Calculated properties

Q: What does r2SCAN give for a neutral Cu vacancy in CuAlGe2P4 (space group Pc)?
A: The change of the net moment by a vacancy is 0.00 μB.

Task: estimate the r2SCAN result for a neutral Cu monovacancy (V(Cu)) in Cu₂O₂Sr (space group I4₁/amd).
Answer: change of the net moment by a vacancy 0.00 μB